DFT results

## KBe2BO3F2 (#155), at 5 GPa
LAK results
calculated lowest direct band-gap energy E_dir: 8.233 eV

## InSbSe2Te, two-dimensional crystal
PET-OMat-S+D3(BJ) (machine-learned potential) results
remark: without LO-TO splitting
maximum zone-center phonon frequency (no LO-TO splitting): 194 1/cm

## TaZr2C2N (P3m1)
PET-OMAD-S (machine-learned potential) results
remark: without LO-TO splitting
maximum zone-center phonon frequency (no LO-TO splitting): 623 1/cm

## ordered W0.5Mo0.5S1.5Se0.5 (#156), -0.8% (0001) biaxial strain
PBE+D3(BJ) results
strain component in the direction normal to (0001): 0.283 %